With WC, we obtain for Ti3Co3Ge2Si (space group P-6) an average DOS within approximately ±0.2 eV of the Fermi level of 0.778 states/eV per atom.
Calculations on CPbSnTi (space group Pmm2) with r²SCAN+rVV10 (remark: doubtful: the average over energy may be far from the value at the Fermi level itself, and can even change the other way) yield an average DOS within approximately ±0.2 eV of the Fermi level of 0.561 states/eV per atom.
Calculations on GeSiTaTi (space group Pmmn) (biaxially strained by +2.4% in the (100) plane) with PBE yield an average DOS within approximately ±0.2 eV of the Fermi level of 0.470 states/eV per atom, a strain energy per atom of 10.63 meV per atom and an average of the two in-plane principal stresses (tension taken as positive) of 4.379 GPa.
With LDA, we obtain for Bi2PbSn (space group R3m) (P = 4 GPa) an average DOS within approximately ±0.2 eV of the Fermi level of 0.502 states/eV per atom and an avg. Fermi velocity v_F of 10.20 10⁵ m/s.
With PW91, we obtain for AuPd3Sn2 (space group P-3m1) an average DOS within approximately ±0.2 eV of the Fermi level of 0.321 states/eV per atom.
With r²SCAN+rVV10, we obtain for InSb3Te6 (space group R3m) (remark: doubtful) an average DOS within approximately ±0.2 eV of the Fermi level of 0.058 states/eV per atom.
Calculations on C4MoTa2V (space group C2/m) (biaxially strained by +1% in the (001) plane) with PBEsol yield an average DOS within approximately ±0.2 eV of the Fermi level of 0.399 states/eV per atom, a strain energy per atom of 3.962 meV per atom and an average of the two in-plane principal stresses (tension taken as positive) of 6.660 GPa.
With PW91, we obtain for N3Nb2Ti (space group P-3m1) an average DOS within approximately ±0.2 eV of the Fermi level of 0.448 states/eV per atom.
With r²SCAN, we obtain for Mo (space group Im-3m) an average DOS within approximately ±0.2 eV of the Fermi level of 0.560 states/eV per atom and an avg. Fermi velocity v_F of 8.602 10⁵ m/s.
Calculations on Au3In2Ag (space group C2/m) with rev-vdW-DF2 yield an average DOS within approximately ±0.2 eV of the Fermi level of 0.265 states/eV per atom.
Calculations on ordered Hf0.75Ti0.25N (space group Cmmm) with r²SCAN yield an average DOS within approximately ±0.2 eV of the Fermi level of 0.348 states/eV per atom.
With PBE, we obtain for AlTaSe4 (space group P2/m) an average DOS within approximately ±0.2 eV of the Fermi level of 0.223 states/eV per atom.
With PBEsol, we obtain for CoGeNiSi (space group Pmm2) (biaxially strained by +2.4% in the (010) plane) an average DOS within approximately ±0.2 eV of the Fermi level of 0.592 states/eV per atom, an avg. Fermi velocity v_F of 2.834 10⁵ m/s, a strain energy per atom of 6.666 meV per atom and an average of the two in-plane principal stresses (tension taken as positive) of 2.994 GPa.
Calculations on HgO2Pb (space group Pmma) with r²SCAN+rVV10 yield an average DOS within approximately ±0.2 eV of the Fermi level of 0.186 states/eV per atom.
With PBE, we obtain for AgBePt2 (space group Fm-3m) (remark: doubtful) an average DOS within approximately ±0.2 eV of the Fermi level of 0.177 states/eV per atom.
With PBE, we obtain for Mg3Sr (space group P6_3/mmc) (biaxially strained by +0.75% in the (0001) plane) an average DOS within approximately ±0.2 eV of the Fermi level of 0.722 states/eV per atom and an average of the two in-plane principal stresses (tension taken as positive) of 0.254 GPa.